Simulation summary

r²SCAN predicts that a Zn atom (with a share of the trapped electrons; neighbours O at 1.98, 2.00 and 2.01 Å; nearest metal In at 2.58 Å; 1.82 Å from the defect) at an O vacancy (charge 0; the missing O was bonded to 2 In and 2 Zn; nearest metals In at 1.8 Å, Zn at 1.8 Å, Zn at 2.5 Å, In at 2.7 Å and Zn at 3.1 Å) in amorphous In-Zn oxide (In:Zn = 1:2) (remark: a learned potential made the glass) has a s-electron gain inside the atomic sphere vs. the same atom with no defect of 0.05. r²SCAN predicts that a Ga atom (with a share of the trapped electrons; neighbours O at 1.93, 1.97, 2.05 and 2.09 Å; nearest metal Ga at 2.54 Å; 1.73 Å from the defect) at an O vacancy (charge 0; the missing O was bonded to 2 Ga; nearest metals Ga at 1.7 Å, Ga at 1.7 Å, Zn at 2.7 Å, Ga at 2.9 Å and Zn at 3.1 Å) in amorphous In-Ga-Zn oxide (In:Ga:Zn = 1:4:1) (remark: a learned potential made the glass) has a s-electron gain inside the atomic sphere vs. the same atom with no defect of 0.09. r²SCAN predicts that an In atom (with a share of the trapped electrons; neighbours O at 2.14, 2.20, 2.21 and 2.38 Å; nearest metal Zn at 2.81 Å; 1.89 Å from the defect) at an O vacancy with one H 2.2 Å away (charge -1; as H on metal; the missing O was bonded to 1 In and 3 Zn; the metals nearest to the vacant site are Zn at 1.6 Å, In at 1.9 Å, Zn at 2.1 Å, Zn at 2.2 Å and Zn at 3.2 Å) in a-InZnO (In:Zn = 1:3) (remark: a learned potential made the glass; the structure isn't a minimum in HSE06; it may ionize in a larger cell; metals trap two of the electrons, and in HSE06 such forms are almost never as stable as charge +1) has a s-electron gain inside the atomic sphere vs. the same atom with no defect of 0.12.